Computed values

N dangling bond (backed by two Si) near the interface of Si3N4 on Si(001), 3.0 Å into the amorphous Si3N4 from interface 1, total charge 0, reaction: N-H + H′2 → N-H′ + HH′ by RPBE (remark: one path at one site in one model; the products have a lower arrangement; not checked against measurements) → reverse barrier 1.57 eV, reaction energy 0.44 eV
tetragonal germanium dioxide, palladium at the germanium position, charge -1, spin 1/2, about C2h symmetry, nucleus: Ge with 6 O at 1.87 to 1.92 Å, 3.42 Å from the atom with the most spin, mean of 2 alike by r2SCAN on HSE06 geometries → nuclear quadrupole coupling constant CQ of ⁷³Ge 12.4 MHz, net unpaired spin inside the atomic Voronoi polyhedron 0.001 electrons
the reaction CH2CHCH* → CH2CCH* + H* on Rh(100) by harmonic transition-state theory on RPBE//rev-vdW-DF2 → log10 kf(200 °C) in s⁻¹ 11.2, log10 kf(300 °C) in s⁻¹ 11.5, log10 kf(400 °C) in s⁻¹ 11.8, log10 of the site-normalized backward rate constant in s⁻¹ at unit coverages, 300 °C 7.7
Ru (Fm-3m), under a constant hydrostatic pressure of 4 GPa, in tension along [111], other stresses relaxed, stress and strain counted from the hydrostatic state by PBEsol (remark: past the first instability in r2SCAN) → tensile Cauchy stress σ at a strain of 5% 28.1 GPa, tensile Cauchy stress σ at a strain of 7.5% 38.5 GPa, tensile Cauchy stress σ at a strain of 10% 46.5 GPa, tensile Cauchy stress σ at a strain of 12.5% 52.1 GPa, tensile Cauchy stress σ at a strain of 15% 55.7 GPa, tensile Cauchy stress σ at a strain of 17.5% 57.4 GPa